Calculated properties

We ran GAM on AuC2N3 (Cmcm) (remark: doubtful) and found that its hole mass (harmonic mean over directions) is 0.877 m_e.

When C5FeO5 (C2/c) (at p = 8 GPa) is calculated with rVV10 (remark: doubtful: two programs disagree under rVV10), the mean electron mass is 5.75 m_e.